{"formula": "MoTaS4", "case": "two-dimensional structure", "xc": "revPBE", "remark": "doubtful: it includes the strain energy of another functional's geometry", "energy of mixing from MoS2 and TaS2 as such sheets [meV/atom]": 12.39}